Calculations on Sc4Bi2O in I4/mmm with r2SCAN yield a bulk modulus of 80 GPa.

With r2SCAN, we obtain for Na2Sc6S9 in P-31m a bulk modulus of 54 GPa.

With r2SCAN, we obtain for Li2ScHfN3 in P21/c a bulk modulus of 158 GPa.

Calculations on Sc3AsSe in P4/nmm with PBEsol yield a bulk modulus of 89 GPa.

With r2SCAN+rVV10, we obtain for In2SbSe2 in C2/m a bulk modulus of 31 GPa.

With r2SCAN, we obtain for Nb5Si2S4 in I4/mcm a bulk modulus of 48 GPa.

Calculations on Ca3Cu4MgN4 in P-4m2 with r2SCAN yield a bulk modulus of 107 GPa.

Calculations on KSbF5 in P1 with r2SCAN+rVV10 yield a bulk modulus of 19 GPa.